First-principles data

r²SCAN gives MgAl$_2$ in I4$_1$/amd, No. 141 a states at the Fermi level per eV per atom of its element (Al 3p) of 0.34.
r²SCAN gives Sr$_2$Mg$_{17}$ in R$\bar{3}$m, No. 166 a states at the Fermi level per eV per atom of its element (Sr 4d) of 1.13.
r²SCAN predicts that SrPd$_3$Pt$_2$ in P6/mmm, No. 191 has a states at the Fermi level per eV per atom of its element (Sr 4d) of 0.16, a states at the Fermi level per eV per atom of its element (Pd 4d) of 0.90 and a states at the Fermi level per eV per atom of its element (Pt 5d) of 0.71.
r²SCAN gives Cr$_2$NiRh$_9$ in P4/mmm, No. 123 a states at the Fermi level per eV per atom of its element (Cr 3d) of 0.73, a states at the Fermi level per eV per atom of its element (Ni 3d) of 0.87 and a states at the Fermi level per eV per atom of its element (Rh 4d) of 0.85.
r²SCAN gives Fe$_4$CoPd$_{15}$ in P4/mmm, No. 123 a states at the Fermi level per eV per atom of its element (Fe 3d) of 0.34, a states at the Fermi level per eV per atom of its element (Co 3d) of 0.81 and a states at the Fermi level per eV per atom of its element (Pd 4d) of 0.49.
r²SCAN gives YScMgAg in F$\bar{4}$3m, No. 216 a states at the Fermi level per eV per atom of its element (Y 4d) of 1.20, a states at the Fermi level per eV per atom of its element (Sc 3d) of 1.29 and a states at the Fermi level per eV per atom of its element (Ag 4d) of 0.097.
r²SCAN gives Y5Fe2Zn in I4/mcm a states at the Fermi level per eV per atom of its element (Y 4d) of 0.78, a states at the Fermi level per eV per atom of its element (Fe 3d) of 0.50 and a states at the Fermi level per eV per atom of its element (Zn 3d) of 0.008.
r²SCAN predicts that Pt$_6$Ga$_8$Ge in R$\bar{3}$, No. 148 has a states at the Fermi level per eV per atom of its element (Pt 5d) of 0.13, a states at the Fermi level per eV per atom of its element (Ga 4s) of 0.064, a states at the Fermi level per eV per atom of its element (Ga 4p) of 0.13, a states at the Fermi level per eV per atom of its element (Ge 4s) of 0.081 and a states at the Fermi level per eV per atom of its element (Ge 4p) of 0.18.